r2SCAN gives CuAu-type InGaP<sub>2</sub> an In RMS displacement per axis at 0 K of 0.039 Å, a Ga RMS displacement per axis at 0 K of 0.043 Å and a P RMS displacement per axis at 0 K of 0.048 Å. r2SCAN gives Cu<sub>2</sub>ScO<sub>4</sub> (C2/c, no. 15) a Cu RMS displacement per axis at 0 K of 0.037 Å, a Sc RMS displacement per axis at 0 K of 0.042 Å and an O RMS displacement per axis at 0 K of 0.053 Å. r2SCAN predicts that NdMgSi2 (I41/amd) has a Nd RMS displacement per axis at 0 K of 0.035 Å, a Mg RMS displacement per axis at 0 K of 0.059 Å and a Si RMS displacement per axis at 0 K of 0.051 Å. r2SCAN gives Sr<sub>2</sub>PdScO<sub>6</sub> (P2<sub>1</sub>/c, no. 14) a Sr RMS displacement per axis at 0 K of 0.042 Å, a Pd RMS displacement per axis at 0 K of 0.029 Å, a Sc RMS displacement per axis at 0 K of 0.040 Å and an O RMS displacement per axis at 0 K of 0.060 Å. r²SCAN+U predicts that SrNi<sub>2</sub>Fe(PO<sub>4</sub>)<sub>3</sub> (Imma, no. 74) has a Sr RMS displacement per axis at 0 K of 0.042 Å, a Ni RMS displacement per axis at 0 K of 0.040 Å, a Fe RMS displacement per axis at 0 K of 0.038 Å, a P RMS displacement per axis at 0 K of 0.038 Å and an O RMS displacement per axis at 0 K of 0.055 Å. r2SCAN gives SrZrSi2O7 (P21/c) a Sr RMS displacement per axis at 0 K of 0.043 Å, a Zr RMS displacement per axis at 0 K of 0.033 Å, a Si RMS displacement per axis at 0 K of 0.041 Å and an O RMS displacement per axis at 0 K of 0.058 Å. r2SCAN predicts that apatite-type Ba<sub>10</sub>(PO<sub>4</sub>)<sub>6</sub>S has a Ba RMS displacement per axis at 0 K of 0.039 Å, a P RMS displacement per axis at 0 K of 0.043 Å, an O RMS displacement per axis at 0 K of 0.066 Å and a S RMS displacement per axis at 0 K of 0.056 Å. r2SCAN predicts that LiNdGeO<sub>4</sub> (Pbcn, no. 60) has a Li RMS displacement per axis at 0 K of 0.082 Å, a Nd RMS displacement per axis at 0 K of 0.031 Å, a Ge RMS displacement per axis at 0 K of 0.034 Å and an O RMS displacement per axis at 0 K of 0.056 Å. r2SCAN predicts that Li<sub>4</sub>TiO<sub>4</sub> (Cmcm, no. 63) has a Li RMS displacement per axis at 0 K of 0.080 Å, a Ti RMS displacement per axis at 0 K of 0.039 Å and an O RMS displacement per axis at 0 K of 0.058 Å. r2SCAN predicts that Cs<sub>3</sub>AlO<sub>3</sub> (P2<sub>1</sub>/c, no. 14) has a Cs RMS displacement per axis at 0 K of 0.049 Å, an Al RMS displacement per axis at 0 K of 0.050 Å and an O RMS displacement per axis at 0 K of 0.070 Å. r2SCAN gives Ca<sub>4</sub>P<sub>6</sub>N<sub>12</sub>S (I-43m, no. 217) a Ca RMS displacement per axis at 0 K of 0.050 Å, a P RMS displacement per axis at 0 K of 0.037 Å, a N RMS displacement per axis at 0 K of 0.055 Å and a S RMS displacement per axis at 0 K of 0.055 Å. r²SCAN+rVV10 gives C<sub>4</sub>H<sub>8</sub>Cl<sub>2</sub>NpO<sub>3</sub> (C2/c, no. 15) a Np RMS displacement per axis at 0 K of 0.036 Å, a H RMS displacement per axis at 0 K of 0.149 Å, a C RMS displacement per axis at 0 K of 0.078 Å, an O RMS displacement per axis at 0 K of 0.069 Å and a Cl RMS displacement per axis at 0 K of 0.067 Å. r2SCAN predicts that TiCu2 (Cmcm) has a Ti RMS displacement per axis at 0 K of 0.043 Å and a Cu RMS displacement per axis at 0 K of 0.043 Å. r2SCAN gives apatite-type Ba<sub>2</sub>La<sub>3</sub>Si<sub>3</sub>O<sub>12</sub>F a Ba RMS displacement per axis at 0 K of 0.037 Å, a La RMS displacement per axis at 0 K of 0.033 Å, a Si RMS displacement per axis at 0 K of 0.041 Å, an O RMS displacement per axis at 0 K of 0.060 Å and a F RMS displacement per axis at 0 K of 0.072 Å. r2SCAN predicts that MgCu<sub>4</sub>In (F-43m, no. 216) has a Mg RMS displacement per axis at 0 K of 0.060 Å, a Cu RMS displacement per axis at 0 K of 0.045 Å and an In RMS displacement per axis at 0 K of 0.040 Å. r²SCAN+rVV10 gives Ba<sub>2</sub>SiSe<sub>2</sub>S<sub>2</sub> (P2<sub>1</sub>/m, no. 11) a Ba RMS displacement per axis at 0 K of 0.044 Å, a Si RMS displacement per axis at 0 K of 0.049 Å, a Se RMS displacement per axis at 0 K of 0.047 Å and a S RMS displacement per axis at 0 K of 0.062 Å. r2SCAN predicts that KScO<sub>2</sub> (R-3m, no. 166) has a K RMS displacement per axis at 0 K of 0.053 Å, a Sc RMS displacement per axis at 0 K of 0.040 Å and an O RMS displacement per axis at 0 K of 0.055 Å. r2SCAN predicts that K<sub>2</sub>(HCO<sub>3</sub>)F·H<sub>2</sub>O (P2<sub>1</sub>/m, no. 11) has a K RMS displacement per axis at 0 K of 0.065 Å, a H RMS displacement per axis at 0 K of 0.133 Å, a C RMS displacement per axis at 0 K of 0.063 Å, an O RMS displacement per axis at 0 K of 0.078 Å and a F RMS displacement per axis at 0 K of 0.075 Å. r2SCAN predicts that SrLaCuGaO<sub>5</sub> (Cm, no. 8) has a Sr RMS displacement per axis at 0 K of 0.039 Å, a La RMS displacement per axis at 0 K of 0.034 Å, a Cu RMS displacement per axis at 0 K of 0.039 Å, a Ga RMS displacement per axis at 0 K of 0.038 Å and an O RMS displacement per axis at 0 K of 0.061 Å. r2SCAN predicts that YPt<sub>2</sub>Sn (P6<sub>3</sub>/mmc, no. 194) has an Y RMS displacement per axis at 0 K of 0.038 Å, a Pt RMS displacement per axis at 0 K of 0.032 Å and a Sn RMS displacement per axis at 0 K of 0.036 Å. r2SCAN predicts that LiSr<sub>3</sub>NbO<sub>6</sub> (R-3c, no. 167) has a Li RMS displacement per axis at 0 K of 0.122 Å, a Sr RMS displacement per axis at 0 K of 0.039 Å, a Nb RMS displacement per axis at 0 K of 0.034 Å and an O RMS displacement per axis at 0 K of 0.064 Å. r²SCAN+rVV10 predicts that alpha-SnO has a Sn RMS displacement per axis at 0 K of 0.038 Å and an O RMS displacement per axis at 0 K of 0.060 Å. r2SCAN predicts that Ti<sub>3</sub>Nb<sub>2</sub>C<sub>4</sub> (C2/m, no. 12) has a Ti RMS displacement per axis at 0 K of 0.036 Å, a Nb RMS displacement per axis at 0 K of 0.031 Å and a C RMS displacement per axis at 0 K of 0.050 Å. r2SCAN predicts that SrLaON (Pmma, no. 51) has a Sr RMS displacement per axis at 0 K of 0.040 Å, a La RMS displacement per axis at 0 K of 0.035 Å, an O RMS displacement per axis at 0 K of 0.064 Å and a N RMS displacement per axis at 0 K of 0.064 Å. r2SCAN predicts that V2S3 (P-1) has a V RMS displacement per axis at 0 K of 0.046 Å and a S RMS displacement per axis at 0 K of 0.048 Å. r2SCAN gives AuRhF<sub>6</sub> (R-3, no. 148) an Au RMS displacement per axis at 0 K of 0.032 Å, a Rh RMS displacement per axis at 0 K of 0.034 Å and a F RMS displacement per axis at 0 K of 0.064 Å. r2SCAN predicts that BaCaGa<sub>4</sub>O<sub>8</sub> (P-31m, no. 162) has a Ba RMS displacement per axis at 0 K of 0.041 Å, a Ca RMS displacement per axis at 0 K of 0.046 Å, a Ga RMS displacement per axis at 0 K of 0.037 Å and an O RMS displacement per axis at 0 K of 0.064 Å. r2SCAN predicts that ScAuGe (P6<sub>3</sub>mc, no. 186) has a Sc RMS displacement per axis at 0 K of 0.047 Å, an Au RMS displacement per axis at 0 K of 0.035 Å and a Ge RMS displacement per axis at 0 K of 0.040 Å. r2SCAN predicts that La4Pb3 (I-43d) has a La RMS displacement per axis at 0 K of 0.040 Å and a Pb RMS displacement per axis at 0 K of 0.036 Å. r2SCAN predicts that MnInCr<sub>4</sub>Se<sub>8</sub> (F-43m, no. 216) has a Mn RMS displacement per axis at 0 K of 0.048 Å, an In RMS displacement per axis at 0 K of 0.040 Å, a Cr RMS displacement per axis at 0 K of 0.044 Å and a Se RMS displacement per axis at 0 K of 0.042 Å. r²SCAN+rVV10 predicts that As<sub>2</sub>SeS<sub>2</sub> (P2<sub>1</sub>/c, no. 14) has an As RMS displacement per axis at 0 K of 0.047 Å, a Se RMS displacement per axis at 0 K of 0.048 Å and a S RMS displacement per axis at 0 K of 0.060 Å. r2SCAN gives CaZnOS (P6<sub>3</sub>mc, no. 186) a Ca RMS displacement per axis at 0 K of 0.051 Å, a Zn RMS displacement per axis at 0 K of 0.046 Å, an O RMS displacement per axis at 0 K of 0.058 Å and a S RMS displacement per axis at 0 K of 0.051 Å.